Simulation summary

Compound & Symmetry & Case & Theory & Remark & Result \\
\hline
ScFe$_{12}$ & #71 & neutral Vac$_{Fe}$ (site 2 of 3), 26-atom host supercell, Fe-rich regime & GGA-PBEsol & doubtful: it relaxed to a cell whose proportions differ from the given one's by over 8% & defect formation enthalpy ΔH$_f$ 2.1 eV \\
Hf$_2$ZrNbS$_8$ & #156 & As$_{S}$ (site 1 of 8), substituted fraction x = 1/24 & r²SCAN+D3(BJ) & - & substitutional energy 3.0 eV \\
CoNi$_5$ (001) & #10 & 18.0-Å-thick slab & r²SCAN & - & WF 4.9 eV \\
Ba$_2$SrCl$_6$ & #71 & - & r²SCAN & doubtful & hole effective mass m$_h$* harmonically averaged over directions 1.256 m₀ \\
LiTaCoAl (110) & #216 & 4.2-Å-thick slab & LDA & doubtful: it includes the strain energy of another functional's geometry & surface energy σ 2.3 J/m^2 \\
Ga$_6$PAs$_5$ & #25 & - & HSE & - & calculated maximum bandgap in the neighbourhood of the Fermi energy 1.597 eV; calculated electronic gap between occupied and empty levels 1.597 eV \\
Pb4Hf2Ti2SeO11 & P1 & middle pair & HSE & - & calculated maximum bandgap in the neighbourhood of the Fermi energy 3.119 eV; calculated electronic gap between occupied and empty levels 3.119 eV; pair binding energy (negative = bound) -1.008 eV \\
Ta3Mn & P4/mmm & (110) surface, 8.8 Å film & r²SCAN & - & WF 4.7 eV \\
C15 TaV$_2$ & - & Sc$_{Ta}$, x_Sc = 25% & HSE & - & near-Fermi-level density of states (DOS, window half-width ≈ 0.4 eV) 0.994 states/eV per atom \\
CaMgGa$_3$ (100) & #119 & 4.2-Å-thick slab & HSE & doubtful: it includes the strain energy of another functional's geometry & surface energy σ 0.8 J/m^2 \\
Ta$_2$PtPd$_4$ (100) & #12 & 13.3-Å-thick slab & r²SCAN & - & near-Fermi-level density of states (DOS, window half-width ≈ 0.2 eV) 0.564 states/eV per atom \\
Cu2O3 & Cmmm & neutral Cu interstitial, 30-atom cell & GGA-PBEsol & - & near-Fermi-level density of states (DOS, window half-width ≈ 0.4 eV) 0.661 states/eV per atom; total spin magnetic moment of the cell 0.000 μB; largest local magnetic moment (spin contribution) 0.000 μB \\
Ta$_6$Ir$_5$Ru$_3$Al$_2$ & #107 & - & TM & - & ΔE$_f$ -0.6 eV/atom \\
ordered Zr$_{0.375}$Ti$_{0.625}$N & #22 & C$_{N}$ (site 2 of 5), substituted fraction x = 1/16 & r²SCAN & - & near-Fermi-level density of states (DOS, window half-width ≈ 0.4 eV) 0.408 states/eV per atom \\
CsLa$_2$CuSe$_4$ & #63 & neutral La$_{i}$, 32-atom simulation cell & GGA-PBEsol & - & total spin magnetic moment of the cell 1.062 μB; largest local magnetic moment (spin contribution) 0.206 μB \\
Pd$_3$Pt$_3$Pb$_{14}$ & #160 & - & r²SCAN & - & calculated band gap 0.0 eV \\